DFT results

At the r2SCAN-D4/SMD//B3LYP-D4 level, the aqueous cleavage of the Ga-O bond of [Ga(OH)3-OSi(OH)3]⁻ (a cluster model of a silicate of Ga) by H2O2 (keeping its O-O bond) (3 additional explicit waters, etchant concentration 1 mol/L, via initial coordination of the entering group to the metal) (remark: this method missed its lab check; the change with temperature is unreliable; the metal has fewer neighbors than in many solids, so may react far more easily than its film; the metal may hold too few waters; ωB97M-V's barriers on metals are below measured ones; forms with a further bridge, which can be much lower, were left out) shows a log10 of the reaction rate per bond in 1/s from the Eyring equation at 80 °C with 1 M etchant of 5.0.

According to DD-r2SCAN, hafnium-site phosphorus in monoclinic HfO$_2$ (net magnetization 1 μB (q = 0), 0 μB (q = -1)) (remark: one charge is never the lowest (negative U); the host also self-traps holes; such values missed their lab check) has a FWHM at 0 K of the luminescence from hole capture by a centre of charge -1 of 0.59 eV.

At the ωB97M-V/SMD//B3LYP-D4 level, the second transition state in the aqueous cleavage of the Sn-O bond of Sn(OH)3-OSn(OH)3 (a cluster model of SnO2) by H2O2 (keeping its O-O bond) (3 further explicit waters, etchant at 1 mol/L, a path on which the metal first binds the new group; at this point: H transfer) shows a Sn-O Wiberg bond order (bond to the leaving group) of 0.40, an IAO partial charge of the central Sn of 1.94 e and an IAO-derived partial atomic charge on the O being displaced of -0.86 e.

According to optB88-vdW//rev-vdW-DF2, Pd$_{15}$P$_2$ (space group R-3) (remark: not checked against measurements; counts from a falsely ferromagnetic state of an element) has a harmonic Gibbs free energy of formation at 200 °C from solid Pd and black phosphorus of -0.242 eV/atom, a harmonic Gibbs free energy of formation at 300 °C from solid Pd and black phosphorus of -0.244 eV/atom and a harmonic Gibbs free energy of formation at 400 °C from solid Pd and black phosphorus of -0.246 eV/atom.

According to PBEsol, the Al vacancy on Al/Cu-terminated θ-CuAl2(101) (surface reconstructed within the as-cleaved cell, lowest-energy structure found) (remark: the same calculation in r2SCAN missed its lab check on pure metals' adatoms; its lowest form is Al vacancy plus Al on Cu's site plus Cu on Al's site; this form of the face wouldn't be stable in equilibrium; the path runs obliquely to this direction) has an E$_m$ (∥ [-1-11]) of 0.69 eV, a diffusion barrier along [-1-11] measured from the lowest-energy metastable state on the pathway of 0.47 eV, an E$_m$ (⊥ [-1-11]) of 0.69 eV and a hopping barrier across [-1-11] measured from the deepest metastable state on the hop path of 0.47 eV.

According to ωB97M-V/SMD//B3LYP-D4, the third transition state in the aqueous cleavage of the Ge-H bond of Ge(GeH3)2F-H (a cluster model of germanium) by OH⁻ (3 further explicit waters, etchant at 1 mol/L, associative path; at this point: H transfer) has an IAO partial charge of the central Ge of 0.94 e and an IAO-derived partial atomic charge on the H being displaced of -0.47 e.

At the LAK on r2SCAN geometries level, an O atom (bonded to 1 In, 1 Ga and 1 Zn; 2.54 Å from the defect) at an O vacancy holding two H (charge +2; as one H on metal and a hydroxyl; the missing O was bonded to 2 In, 1 Ga and 1 Zn; nearest metals Ga at 1.7 Å, In at 2.2 Å, Zn at 2.6 Å, In at 2.7 Å and Ga at 3.7 Å) in amorphous In-Ga-Zn oxide (In:Ga:Zn = 1:3:2) (remark: such values missed their lab check; a learned potential made the glass) shows a C_Q (e²qQ/h) of ¹⁷O of 4.69 MHz.

According to optB88-vdW//rev-vdW-DF2, Al(CH3)2Cl adsorbed on Al-terminated Al3Ti(110) (remark: the same calculation in rev-vdW-DF2 missed its lab check on binding energies; an adsorbate has partly split; some starts fell apart, so it may be short-lived) has a Gibbs free energy change on adsorption (harmonic) at 200 °C and 10 Pa of 0.27 eV, a Gibbs free energy change on adsorption (harmonic) at 300 °C and 10 Pa of 0.53 eV and a Gibbs free energy change on adsorption (harmonic) at 400 °C and 10 Pa of 0.78 eV.

According to rev-vdW-DF2, the reaction Al(acac)(CH3)* → Al(acac)* + CH3* on Al/Ni-terminated NiAl(110) (acac: acetylacetonate) (remark: this method puts whole depositions too far uphill) has a reaction energy at infinite separation of the adsorbed species of 0.62 eV.

According to RPBE, an unsaturated Ga bond with As_2O back-bonds near the interface of Al$_2$O$_3$ on cation-terminated In$_{0.5}$Ga$_{0.5}$As(001) (0.5 Å into the In0.5Ga0.5As from interface 2, the lower cation-terminated (001) face of In0.5Ga0.5As against Al2O3, total charge 0, reaction: Ga-H + H2O → Ga-OH + H2) (remark: one path at one site in one model; an end point may not be fully relaxed; more than one step, with one saddle converged; not checked against measurements) has a transition-state energy E$_{TS}$ referenced to the isolated neutral passivated dangling bond and H$_2$O(g) of 0.87 eV.

At the PBEsol + defect scattering theory level, off-center O on the Pt site in AlPt (space group P2$_1$3) (remark: not checked against measurements; only the initial slope, as a whole at.% may add far less) shows a Δρ$_0$/c in the dilute limit of 187 μΩ cm per at.%.

According to r2SCAN, oxygen-site fluorine in baddeleyite (ZrO$_2$) (3-fold O site, q = +1) has an off-centre shift of fluorine relative to the lattice site of 0.06 Å.